DFT results

formula; symmetry; theory; remark; formation energy referenced to the Pm-3m phases of NiAl and PtAl [meV atom⁻¹]
NiPtAl2; P4/mmm; DFT (LDA); doubtful: the cell and its end members may not have kept one structure; 18.42